First-principles data

Mo_Al substitution at the CSL Σ3 (112)[1-10] symmetric tilt boundary in Al3Sc with the L1_2 structure, solute on the Al site 2.8 Å away from the interface plane, boundary area of 1.64 nm² per solute atom / DFT-r2SCAN (remark: not checked against measurements) / segregation energy from a substitutional site in bulk Al3Sc (negative if bound) -0.14 eV